Calculated properties

Calculations on Ru(0001) under a methylated silica monolayer that faces it with 4 metal-bound oxygens per Si8O12 cell (model of a low-dielectric-constant material) with DFT (r2SCAN) (remark: not checked against measurements; an idealized interface) yield an energy gained as the hydroxylated monolayer bonds to the metal and releases H2 (positive if favorable) of 0.328 J/m².